DFT results

AlGa$_{3}$P$_{4}$ in P$\bar{4}$3m, No. 215, B substitutional on Al (BAl), an ordered alloy by HSE06 hybrid DFT -> distance from the B atom to its nearest neighbour, P (charge 0) 2.06 Å, displacement of the B atom from the lattice site (charge 0) 0.01 Å